Calculated properties

an isolated pair of neutral Sr atoms, lowest electronic state found, spin-unrestricted by scalar-relativistic r2SCAN -> ⟨S²⟩ at 1.3 Å 1.00, ⟨S²⟩ at 1.4 Å 1.00, ⟨S²⟩ at 1.5 Å 2.10, ⟨S²⟩ at 1.6 Å 2.01, ⟨S²⟩ at 1.8 Å 2.02, ⟨S²⟩ at 2 Å 2.02